CaGe2P2 (space group R-3m), Sb-on-Ge substitution (SbGe), on 1 of 14 sublattice sites
functional: r2SCAN+rVV10
substitution energy E_sub: 0.92 eV